Calculated properties

When hexagonal sodium beryllium antimonide (NaBeSb) in P6₃/mmc is calculated with r2SCAN+rVV10, the magnetization M is 0.00 Bohr magnetons per atom. We ran r2SCAN+rVV10 on triclinic Ba₂VSeS₄ in P1̄ and found that its formation energy per atom is -1.69 eV per atom. When B2 RuGa in Pm-3m is calculated with GGA-PBE, the mass per unit volume is 10.22 g/cm^3, the cohesive energy is 4.96 eV per atom and the DOS at the Fermi level is 0.96 per eV per atom. We ran GGA-PBE on double perovskite Ca₂FeWO₆ and found that its largest site-resolved magnetic moment is 3.43 Bohr magnetons, its magnetisation μ0M is 0.39 T, its magnitude of the spin polarization at the Fermi level is 100 % and its energy of the lowest non-ferromagnetic order relative to the ferromagnetic state is 40 meV per magnetic atom. We ran r2SCANh on tetragonal ordered Mg₀.₈Zn₀.₂Se in I4̄ and found that its magnetization M is 0.00 Bohr magnetons per atom. We ran r2SCAN meta-GGA on OsSi2P4 in Pmn21 and found that its mass per unit volume is 5.31 g/cm^3 and its cohesive energy is 4.72 eV per atom. We ran r2SCAN+U on hexagonal rubidium titanium fluoride (RbTiF₅) in P6₃/m and found that its mass per unit volume is 3.23 g/cm^3 and its signed distance to the hull of all other phases (positive above) is 53 meV per atom. We ran HSE06 hybrid DFT on triclinic NaAgP₂S₆ in P1 and found that its computed Eg^dir is 3.40 eV. We ran r2SCAN meta-GGA on monoclinic Na₂GeRuO₆ in C2/c and found that its magnetization M is 0.00 Bohr magnetons per atom. We ran GGA-PBE on tetragonal lithium copper sulfide (Li₃CuS₂) in P4̄m2 and found that its volume is 14.9 A^3/atom. We ran r2SCAN+rVV10 on tetragonal Tl₄InO₂Br₃ in P4̄m2 and found that its mass per unit volume is 7.89 g/cm^3, its signed distance to the hull of all other phases (positive above) is 127 meV per atom and its cohesive energy is 3.25 eV per atom. When HgF2 in Pmm2 is calculated with r2SCAN meta-GGA, the mass per unit volume is 9.09 g/cm^3, the signed distance to the hull of all other phases (positive above) is 76 meV per atom and the cohesive energy is 2.28 eV per atom. Measurements on HgF2 (Fm-3m) find a cohesive energy of 2.25 eV per atom (heats of formation). When rhombohedral thallium uranium fluoride (TlUF₆) in R3̄m is calculated with r2SCAN meta-GGA (remark: the magnetic order is undecided), the largest site-resolved magnetic moment is 0.87 Bohr magnetons, the magnetisation μ0M is 0.08 T and the energy of the lowest non-ferromagnetic order relative to the ferromagnetic state is 0.0 meV per magnetic atom. When cubic YGa₃ intermetallic in Pm3̄m is calculated with r2SCAN meta-GGA, the magnetization M is 0.00 Bohr magnetons per atom. We ran r2SCAN meta-GGA on Li4CoNiN2 in P6/mmm and found that its largest site-resolved magnetic moment is 1.19 Bohr magnetons, its magnetisation μ0M is 0.00 T and its magnitude of the spin polarization at the Fermi level is 0.0 %. When rhombohedral mercury rhodium tantalum oxide (Hg₂RhTaO₆) in R32 is calculated with HSE06 hybrid DFT, the computed Eg^dir is 1.82 eV.